{"formula": "ZB GaAs", "case": "titanium substituting for gallium, charge -1, spin 1, about Td symmetry, nucleus: As with 3 Ga at 2.42 to 2.43 Å and 1 Ti at 2.54 Å, 2.54 Å from the atom with the most spin, mean of 4 alike", "xc": "DD-PBE0 on HSE06 geometries", "quadrupole coupling constant e²qQ/h of ⁷⁵As [MHz]": -114, "net unpaired spin inside the atomic Voronoi polyhedron [electrons]": 0.020}